Simulation summary

* CaC2 (space group I4/mmm), -3.6% biaxial strain in the (110) plane, other dimensions held: GGA-PBEsol lowest optical phonon at the zone centre (negative if imaginary) 210.1 cm⁻¹, mean electronic relative permittivity 4.507, long-wavelength refractive index (mean over directions) 2.123; vs expt.: unstrained CaC2 (tetragonal, I4/mmm): refractive index = 1.75 (at 589 nm, single value)
* LuNiSi (space group I4_1md, #109): r²SCAN lowest optical phonon at the zone centre (negative if imaginary) 80.88 cm⁻¹
* YTaN2O (space group P4mm, #99): BEEF-vdW lowest optical phonon at the zone centre (negative if imaginary) 86.65 cm⁻¹
* ordered Sr0.5Ca0.5IrAl3 (space group Amm2, #38): PET-OMat-S (machine-learned potential) lowest optical phonon at the zone centre (negative if imaginary) 66.14 cm⁻¹
* MgFeIr2 (space group Fm-3m, #225): GGA-PBEsol lowest optical phonon at the zone centre (negative if imaginary) 145.8 cm⁻¹
* HgV2O6 (space group Amm2, #38): MACE-MPA-0+D3(BJ) (machine-learned potential) lowest optical phonon at the zone centre (negative if imaginary) 35.78 cm⁻¹
* AsInS2 (space group R3m, #160): GGA-PBEsol lowest optical phonon at the zone centre (negative if imaginary) 59.24 cm⁻¹
* NaTlMnH6 (space group F-43m): MACE-MPA-0 (machine-learned potential) (remark: not the ground state) lowest optical phonon at the zone centre (negative if imaginary) -319.4 cm⁻¹
* TiVPd4 (space group C2/m, #12): GGA-PBEsol lowest optical phonon at the zone centre (negative if imaginary) 113.9 cm⁻¹
* NbSe2 (space group I4_1/a, #88): GGA-PBEsol lowest optical phonon at the zone centre (negative if imaginary) 24.15 cm⁻¹
* SrGa2As2 (space group P63/mmc): optB88-vdW lowest optical phonon at the zone centre (negative if imaginary) 46.78 cm⁻¹
* InCrGaF6 (space group C2): GGA-PBEsol lowest optical phonon at the zone centre (negative if imaginary) 57.53 cm⁻¹
* Sr6Al2O (space group Fm-3m, #225): GGA-PBEsol lowest optical phonon at the zone centre (negative if imaginary) -42.05 cm⁻¹
* Ag3Rh3Cu6Al4 (space group Cm, #8): MACE-MPA-0 (machine-learned potential) lowest optical phonon at the zone centre (negative if imaginary) 37.70 cm⁻¹
* Ga7As4Sb3 (space group R3, #146): SevenNet-l3i5 (machine-learned potential) lowest optical phonon at the zone centre (negative if imaginary) 63.31 cm⁻¹
* TiTa2Mo (space group Immm, #71): GGA-PBEsol lowest optical phonon at the zone centre (negative if imaginary) 134.8 cm⁻¹
* Nb2CoNi2Si4 (space group P3m1, #156): PET-OMat-S (machine-learned potential) lowest optical phonon at the zone centre (negative if imaginary) 87.30 cm⁻¹
* Dy3Ag3Si2Ge (space group P-62m, #189): PET-OMat-S (machine-learned potential) lowest optical phonon at the zone centre (negative if imaginary) 81.95 cm⁻¹
* Hf3Pt2NiGe3 (space group P3m1): GGA-PBEsol lowest optical phonon at the zone centre (negative if imaginary) 63.66 cm⁻¹
* HfSnSe4 (space group P-3m1, #164), +2% (0001) biaxial strain, out-of-plane dimension fixed: rev-vdW-DF2 lowest optical phonon at the zone centre (negative if imaginary) 18.80 cm⁻¹
* CuAgPtNiAl4 (space group Pmmm, #47): PET-OMat-S (machine-learned potential) lowest optical phonon at the zone centre (negative if imaginary) 43.95 cm⁻¹
* C6H22F4N2Sn (space group P-1, #2): rVV10 lowest optical phonon at the zone centre (negative if imaginary) 56.77 cm⁻¹
* BaBi2N2 (space group I4/mmm, #139): PET-MAD-S 1.6 (machine-learned potential) lowest optical phonon at the zone centre (negative if imaginary) -44.16 cm⁻¹
* IrNi5CuPd (space group Immm, #71): MACE-MPA-0 (machine-learned potential) lowest optical phonon at the zone centre (negative if imaginary) 79.49 cm⁻¹